Simulation summary

With PBEsol, we obtain for trigonal AlBN2 (space group P3m1, no. 156) (+4.5% shear deformation between [11-20] and [1-100]) a calculated band gap of 3.89 eV. With PBEsol+D3, we obtain for Al3PSb2 (space group I-4m2) (at 1.5 GPa) a calculated band gap of 0.80 eV. With SG4, we obtain for tetragonal Ti3Ta3C4N2 (space group P4mm, no. 99) a calculated band gap of 0.00 eV. With HSE06, we obtain for tetragonal BeAu2SiTe4 (space group I-4, no. 82) (constrained to the BeAg2SiTe4 lattice) a calculated band gap of 0.86 eV.